tetragonal B2PAs (#115), uniaxial strain ∥ [100]: -1.2% | PET-MAD-S 1.6 (machine-learned potential) | strain-induced change in total energy: 1.702 meV per atom | uniaxial stress (+ tensile, − compressive): -3.865 GPa
Ag3SiF7 (Cm), +1.5% biaxial strain in the (100) plane | GGA-PBEsol | strain-induced change in total energy: 1.515 meV per atom | mean in-plane normal stress in the tension-positive convention: 1.158 GPa
rhombohedral AgNO3 (#167), shear strain of +4.5% between the [0001] and [11-20] directions | PET-OMat-S+D3(BJ) (machine-learned potential) | strain-induced change in total energy: 0.900 meV per atom | shear stress: 0.463 GPa
CuC2N3 (Cmcm), +1% biaxial strain in the (010) plane | rVV10 (remark: doubtful: it relaxed to a cell whose proportions differ from the given one's by over 8%) | strain-induced change in total energy: 0.397 meV per atom | mean in-plane normal stress in the tension-positive convention: 0.587 GPa
triclinic CuSnF6 (#2), uniaxial strain ∥ [010]: -1.5% | CHGNet 0.3.0 (machine-learned potential) | strain-induced change in total energy: 0.243 meV per atom | uniaxial stress (+ tensile, − compressive): -0.359 GPa
ZrSn2S4Se2 (P3m1), -1.5% uniaxial strain along [11-20] | optB88-vdW | strain-induced change in total energy: 1.862 meV per atom | uniaxial stress (+ tensile, − compressive): -1.640 GPa
monoclinic RbAsS2 (#9), (010)-plane biaxial strain: +1% | SCAN+rVV10 | strain-induced change in total energy: 0.755 meV per atom | mean in-plane normal stress in the tension-positive convention: 0.446 GPa
monoclinic Ga2S2Te (#9), under uniaxial strain of +3% in the [100] direction, other dimensions fixed | r²SCAN+SOC | strain-induced change in total energy: 3.735 meV per atom | uniaxial stress (+ tensile, − compressive): 1.451 GPa